formula	case	functional	remark	result
reaction RhCp(CO)2* → RhCp(CO)* + CO* on Rh(211) precovered with 7.3 CO per nm²	surface cell area 1.78 nm²	harmonic transition-state theory on r2SCAN+rVV10//rev-vdW-DF2	the same calculation in rev-vdW-DF2 missed its lab check on clean surfaces' barriers; the slab's lower magnetic state isn't used; may be too fast, as any rise to the separated fragments isn't counted	log10 of the forward rate constant in s⁻¹ (200 °C) 11.5; log10 of the forward rate constant in s⁻¹ (300 °C) 11.8; log10 of the forward rate constant in s⁻¹ (400 °C) 12.0; log10 of the reaction probability per collision from the gas (300 °C, if the layer doesn't block it) 0.0
the reaction NH* + O* → OH* + N* on Si-terminated HfSi(210) (axes b < c < a)	-	harmonic transition-state theory on optB88-vdW//rev-vdW-DF2	the same calculation in rev-vdW-DF2 missed its lab check on barriers	log10 of the forward rate constant in s⁻¹ (200 °C, per site at unit coverages) -5.5; log10 of the forward rate constant in s⁻¹ (300 °C, per site at unit coverages) -2.3; log10 of the forward rate constant in s⁻¹ (400 °C, per site at unit coverages) 0.0; log10 of the backward rate constant in s⁻¹ (300 °C, per site at unit coverages) 5.6
Ti(CH₃)Cl₃* → TiCl₃* + CH₃* step on Si-terminated C54 TiSi₂(111) at an Ti pre-coverage of 17.6 nm⁻²	surface cell area 1.36 nm²	harmonic transition-state theory on r2SCAN+rVV10//rev-vdW-DF2	the same calculation in rev-vdW-DF2 missed its lab check on clean surfaces' barriers; the program warned about an electronic state; it may split as it lands; may be too fast, as any rise to the separated fragments isn't counted	log10 of the forward rate constant in s⁻¹ (200 °C) 5.2; log10 of the forward rate constant in s⁻¹ (300 °C) 6.6; log10 of the forward rate constant in s⁻¹ (400 °C) 7.6
the reaction AlH3(N(CH3)3)* → AlH2(N(CH3)3)* + H* on Al/Ru-terminated RuAl(110)	-	harmonic transition-state theory on optB88-vdW//rev-vdW-DF2	the same calculation in rev-vdW-DF2 missed its lab check on barriers; it probably has a faster way to split	log10 of the forward rate constant in s⁻¹ (200 °C) 12.7; log10 of the forward rate constant in s⁻¹ (300 °C) 12.8; log10 of the forward rate constant in s⁻¹ (400 °C) 12.9; log10 of the backward rate constant in s⁻¹ (300 °C, per site at unit coverages) 10.8; log10 of the reaction probability per collision from the gas (300 °C) 0.0
AlCl₃I* → AlCl₂I* + Cl* on Al/Cu-terminated θ-CuAl₂(101)	-	harmonic transition-state theory on optB88-vdW//rev-vdW-DF2	the same calculation in rev-vdW-DF2 missed its lab check on barriers	log10 of the forward rate constant in s⁻¹ (200 °C) 12.4; log10 of the forward rate constant in s⁻¹ (300 °C) 12.4; log10 of the forward rate constant in s⁻¹ (400 °C) 12.4; log10 of the backward rate constant in s⁻¹ (300 °C, per site at unit coverages) 7.9
*Ir(CH₂CHCH₂)₃ → *Ir(CH₂CHCH₂)₂(CH₂CCH₂) + *H on NH*-precovered Ir(111), 3.7 NH* nm⁻²	surface cell area 1.61 nm²	harmonic transition-state theory on optB88-vdW//rev-vdW-DF2	the same calculation in rev-vdW-DF2 missed its lab check on clean surfaces' barriers; the layer rearranges into a lower form than its reference; counts from the reactant's rearranged layer; the top may be too high, as its layer is in a higher form than the reactant's; the search may have missed a lower arrangement of the layer; the barrier may be too low, as DFT didn't follow the whole path; may be too fast, as any rise to the separated fragments isn't counted	log10 of the forward rate constant in s⁻¹ (200 °C) 9.4; log10 of the forward rate constant in s⁻¹ (300 °C) 9.9; log10 of the forward rate constant in s⁻¹ (400 °C) 10.2
splitting of adsorbed TaF₅ into adsorbed TaF₄ and one fluorine adatom on Al-terminated Al₃Ta(110) with aluminum predeposited at an areal density of 17.2 atoms/nm²	surface cell area 1.4 nm²	harmonic transition-state theory on rev-vdW-DF2	this method missed its lab check on clean surfaces' barriers; may be too fast, as any rise to the separated fragments isn't counted	log10 of the forward rate constant in s⁻¹ (200 °C) 9.5; log10 of the forward rate constant in s⁻¹ (300 °C) 10.0; log10 of the forward rate constant in s⁻¹ (400 °C) 10.3; log10 of the reaction probability per collision from the gas (300 °C) -0.2
surface reaction MoF₅* + SiI₃* → MoF₄* + SiFI₃* on the mixed Mo/Si-terminated (110) surface of tetragonal MoSi₂	-	harmonic transition-state theory on optB88-vdW//rev-vdW-DF2	the same calculation in rev-vdW-DF2 missed its lab check on barriers; only an estimate, as no saddle converged; further bonds break past the saddle	log10 of the forward rate constant in s⁻¹ (200 °C, per site at unit coverages) 5.0; log10 of the forward rate constant in s⁻¹ (300 °C, per site at unit coverages) 6.5; log10 of the forward rate constant in s⁻¹ (400 °C, per site at unit coverages) 7.5; log10 of the backward rate constant in s⁻¹ (300 °C, per site at unit coverages) -1.8
decomposition of HCl* to Cl* and H* on the (101̄2) surface of TaSi₂, Si-terminated and precovered with 9.2 Cl per nm²	surface cell area 1.53 nm²	harmonic transition-state theory on r2SCAN+rVV10//rev-vdW-DF2	the same calculation in rev-vdW-DF2 missed its lab check on clean surfaces' barriers; the surface itself rearranges; the layer has a lower arrangement that the search missed; the layer rearranges into a higher form than its reference, and a lower one may exist; may include a further rebuilding of the surface; the layer is metastable	log10 of the forward rate constant in s⁻¹ (200 °C) -1.3; log10 of the forward rate constant in s⁻¹ (300 °C) 0.9; log10 of the forward rate constant in s⁻¹ (400 °C) 2.5
Al(CH₃)₃* + ZrF₄* → Al(CH₃)₃F* + ZrF₃* over Al-terminated ZrAl₃(110) in the D0_23 structure	-	harmonic transition-state theory on RPBE//rev-vdW-DF2	the barrier may be too low, as DFT didn't follow the whole path	log10 of the forward rate constant in s⁻¹ (200 °C, per site at unit coverages) -1.0; log10 of the forward rate constant in s⁻¹ (300 °C, per site at unit coverages) 1.6; log10 of the forward rate constant in s⁻¹ (400 °C, per site at unit coverages) 3.4; log10 of the backward rate constant in s⁻¹ (300 °C, per site at unit coverages) 5.7
reaction Si(CH₃)₂(N(C(CH₃)(NCH₃))(CH₃))* → Si(CH₃)(N(C(CH₃)(NCH₃))(CH₃))* + CH₃* on Co(0001)	-	harmonic transition-state theory on RPBE//rev-vdW-DF2	-	log10 of the forward rate constant in s⁻¹ (200 °C) 3.6; log10 of the forward rate constant in s⁻¹ (300 °C) 5.1; log10 of the forward rate constant in s⁻¹ (400 °C) 6.2; log10 of the backward rate constant in s⁻¹ (300 °C, per site at unit coverages) 5.1
decomposition of adsorbed CH₃C(C)O to adsorbed CH₃CO and adsorbed atomic carbon on the Pt(111) surface	-	harmonic transition-state theory on r2SCAN+rVV10//rev-vdW-DF2	the same calculation in rev-vdW-DF2 missed its lab check on barriers	log10 of the forward rate constant in s⁻¹ (200 °C) 2.6; log10 of the forward rate constant in s⁻¹ (300 °C) 4.4; log10 of the forward rate constant in s⁻¹ (400 °C) 5.6; log10 of the backward rate constant in s⁻¹ (300 °C, per site at unit coverages) 2.7
SiH₄* → SiH₃* + H* on the Si-terminated tetragonal WSi₂(112) surface with 4.0 N(CH₃)₂/nm² preadsorbed	surface cell area 1.24 nm²	harmonic transition-state theory on r2SCAN+rVV10//rev-vdW-DF2	the same calculation in rev-vdW-DF2 missed its lab check on clean surfaces' barriers	log10 of the forward rate constant in s⁻¹ (200 °C) 4.0; log10 of the forward rate constant in s⁻¹ (300 °C) 5.2; log10 of the forward rate constant in s⁻¹ (400 °C) 6.0; log10 of the backward rate constant in s⁻¹ (300 °C, per site at unit coverages) 0.6; log10 of the reaction probability per collision from the gas (300 °C, if the layer doesn't block it) -6.7
reaction Ru(cymene)(chd)* + O* → Ru(cyclo[C(CH(CH3)2)CHCHC(CH2)CHCH])(chd)* + OH* on Ru(0001) precovered with 7.5 O per nm²	1.59 nm² cell, chd: 1,3-cyclohexadiene, cymene: p-cymene	harmonic transition-state theory on optB88-vdW//rev-vdW-DF2	the same calculation in rev-vdW-DF2 missed its lab check on clean surfaces' barriers; includes a transfer of charge that depends on the cell, and is probably overstated; may be too fast, as any rise to the separated fragments isn't counted	log10 of the forward rate constant in s⁻¹ (200 °C, per site at unit coverages) -3.1; log10 of the forward rate constant in s⁻¹ (300 °C, per site at unit coverages) -0.4; log10 of the forward rate constant in s⁻¹ (400 °C, per site at unit coverages) 1.5
*H₂O → *OH + *H on N(CH₃)₂*-precovered Mo(321), 3.6 N(CH₃)₂* nm⁻²	surface cell area 1.11 nm²	harmonic transition-state theory on rev-vdW-DF2	this method missed its lab check on clean surfaces' barriers	log10 of the forward rate constant in s⁻¹ (200 °C) 11.3; log10 of the forward rate constant in s⁻¹ (300 °C) 11.6; log10 of the forward rate constant in s⁻¹ (400 °C) 11.8; log10 of the backward rate constant in s⁻¹ (300 °C, per site at unit coverages) -4.5
reaction CH3C(C)C(C)CH3* → 2 CH3CC* on Ru/Si-terminated CsCl-type RuSi(110) precovered with 14.4 Si per nm²	surface cell area 0.97 nm²	harmonic transition-state theory on rev-vdW-DF2	this method missed its lab check on clean surfaces' barriers; the surface itself rearranges; the layer rearranges into a higher form than its reference, and a lower one may exist; the barrier may be too low, as DFT didn't follow the whole path	log10 of the forward rate constant in s⁻¹ (200 °C) -19.1; log10 of the forward rate constant in s⁻¹ (300 °C) -12.8; log10 of the forward rate constant in s⁻¹ (400 °C) -8.4
the reaction Mo(OH)Cl4* + H* → MoCl4* + H2O* on Si-terminated Mo5Si3(110)	-	harmonic transition-state theory on r2SCAN+rVV10//rev-vdW-DF2	the same calculation in rev-vdW-DF2 missed its lab check on barriers; the barrier may be far too high, as the path may not begin at the reactant's lowest pose; only an estimate, as no saddle converged; further bonds break past the saddle	log10 of the forward rate constant in s⁻¹ (200 °C, per site at unit coverages) -6.6; log10 of the forward rate constant in s⁻¹ (300 °C, per site at unit coverages) -2.8; log10 of the forward rate constant in s⁻¹ (400 °C, per site at unit coverages) -0.2
CoCl₂_ads + H_ads → CoCl_ads + HCl_ads on mixed Al/Co-terminated CoAl(110) pre-covered with 6.6 H per nm²	surface cell area 0.91 nm²	harmonic transition-state theory on r2SCAN+rVV10//rev-vdW-DF2	the same calculation in rev-vdW-DF2 missed its lab check on clean surfaces' barriers; the energy of spin polarization is rev-vdW-DF2's; only an estimate, as no saddle converged; the slab's lower magnetic state isn't used	log10 of the forward rate constant in s⁻¹ (200 °C, per site at unit coverages) -2.0; log10 of the forward rate constant in s⁻¹ (300 °C, per site at unit coverages) 0.7; log10 of the forward rate constant in s⁻¹ (400 °C, per site at unit coverages) 2.7; log10 of the backward rate constant in s⁻¹ (300 °C, per site at unit coverages) 11.5
reaction Ni(tmeda)Cl2* + H* → Ni(tmeda)Cl* + HCl* on Ni/Si-terminated NiSi(111) precovered with 2.6 H per nm²	1.54 nm² cell, tmeda: tetramethylethylenediamine	harmonic transition-state theory on rev-vdW-DF2	this method missed its lab check on clean surfaces' barriers; an adsorbed state may be short-lived; the layer rearranges into a higher form than its reference, and a lower one may exist; may be too fast, as any rise to the separated fragments isn't counted	log10 of the forward rate constant in s⁻¹ (200 °C, per site at unit coverages) 0.7; log10 of the forward rate constant in s⁻¹ (300 °C, per site at unit coverages) 2.9; log10 of the forward rate constant in s⁻¹ (400 °C, per site at unit coverages) 4.5
cyclo[CH(CH₂CH₃)CH₂CH₂CH₂CH₂]* -> cyclo[C(CH₂CH₃)CH₂CH₂CH₂CH₂]* + H* on Al-terminated NiAl(100)	-	harmonic transition-state theory on rev-vdW-DF2	this method missed its lab check on barriers; further bonds break past the saddle	log10 of the forward rate constant in s⁻¹ (200 °C) 2.3; log10 of the forward rate constant in s⁻¹ (300 °C) 4.0; log10 of the forward rate constant in s⁻¹ (400 °C) 5.2; log10 of the backward rate constant in s⁻¹ (300 °C, per site at unit coverages) 0.7; log10 of the reaction probability per collision from the gas (300 °C) -7.8
CH₂C(C)O* → CH₂CC* + O*, Al/Cu-terminated η2-CuAl(001), axes b < c < a	-	harmonic transition-state theory on optB88-vdW//rev-vdW-DF2	the same calculation in rev-vdW-DF2 missed its lab check on barriers; the surface itself rearranges	log10 of the forward rate constant in s⁻¹ (200 °C) 1.7; log10 of the forward rate constant in s⁻¹ (300 °C) 3.8; log10 of the forward rate constant in s⁻¹ (400 °C) 5.2; log10 of the backward rate constant in s⁻¹ (300 °C, per site at unit coverages) 0.9
the reaction Hf(N(CH3)2)(NH3)(Cp)* → Hf(N(CH3)2)(NH2)(Cp)* + H* on Hf/N-terminated HfN(100)	-	harmonic transition-state theory on optB88-vdW//rev-vdW-DF2	the same calculation in rev-vdW-DF2 missed its lab check on barriers; the barrier may be too low, as DFT didn't follow the whole path	log10 of the forward rate constant in s⁻¹ (200 °C) 9.1; log10 of the forward rate constant in s⁻¹ (300 °C) 9.8; log10 of the forward rate constant in s⁻¹ (400 °C) 10.3; log10 of the backward rate constant in s⁻¹ (300 °C, per site at unit coverages) -8.7
CH₃NCH(ads) → CH₃NC(ads) + H(ads) on the Ni(111) surface	-	harmonic transition-state theory on RPBE//rev-vdW-DF2	-	log10 of the forward rate constant in s⁻¹ (200 °C) 7.6; log10 of the forward rate constant in s⁻¹ (300 °C) 8.7; log10 of the forward rate constant in s⁻¹ (400 °C) 9.5; log10 of the backward rate constant in s⁻¹ (300 °C, per site at unit coverages) 2.5
the reaction SiH2I2* → SiH2I* + I* on Si-terminated IrSi(011) (axes b < a < c) precovered with 2.5 CH2CHCH2 per nm²	1.57 nm² cell	harmonic transition-state theory on optB88-vdW//rev-vdW-DF2	the same calculation in rev-vdW-DF2 missed its lab check on clean surfaces' barriers; it may split as it lands; the saddle is mainly another motion than the bond's breaking	log10 of the forward rate constant in s⁻¹ (200 °C) 4.6; log10 of the forward rate constant in s⁻¹ (300 °C) 6.0; log10 of the forward rate constant in s⁻¹ (400 °C) 6.9
Al(N(CH₃)₂)2F* decomposition to Al(N(CH₃)₂)2* + F* on the Al termination of Ni₂Al₃(101̄1)	-	harmonic transition-state theory on r2SCAN+rVV10//rev-vdW-DF2	the same calculation in rev-vdW-DF2 missed its lab check on barriers	log10 of the forward rate constant in s⁻¹ (200 °C) -0.6; log10 of the forward rate constant in s⁻¹ (300 °C) 1.7; log10 of the forward rate constant in s⁻¹ (400 °C) 3.4; log10 of the backward rate constant in s⁻¹ (300 °C, per site at unit coverages) 5.5; log10 of the reaction probability per collision from the gas (300 °C) 0.0
reaction SiH2Cl2* → SiHCl2* + H* on Si-terminated CoSi2(111) precovered with 2.7 Me-amd per nm²	1.49 nm² cell, Me-amd: N,N'-dimethylacetamidinate	harmonic transition-state theory on r2SCAN+rVV10//rev-vdW-DF2	the same calculation in rev-vdW-DF2 missed its lab check on clean surfaces' barriers; the layer has a lower arrangement that the search missed	log10 of the forward rate constant in s⁻¹ (200 °C) 10.5; log10 of the forward rate constant in s⁻¹ (300 °C) 10.8; log10 of the forward rate constant in s⁻¹ (400 °C) 11.0